{"formula": "α-SiO2 (cristobalite) (101) functionalized with 4.9 NH2 groups per nm²", "case": "etch step (*O)3SiF + HF(g) + HF(g) → (*O)2SiF2 + *OH + HF(g) (HF breaking the Si-O back bond, with a second HF as the proton's relay), in-plane cell area of 1.63 nm²", "xc": "RPBE//r²SCAN+rVV10", "remark": "not checked against measurements; a better way to the gas may need less; the surface is metastable, as it has a lower form", "desorption energy of the gaseous product [eV]": 0.33}
{"formula": "amorphous Si3N4 with 4.3 NH2 and 4.3 NH per nm²", "case": "reaction NH2* + H2S → SH* + NH3 (surface group's replacement), simulation cell of area 1.16 nm²", "xc": "RPBE//r²SCAN+rVV10", "remark": "not checked against measurements; includes a rearrangement after desorption; its edge-sharing tetrahedra may be unusually reactive; one patch of a glass that a learned potential made; the by-product is still bonded", "desorption energy of the gaseous product [eV]": -0.91}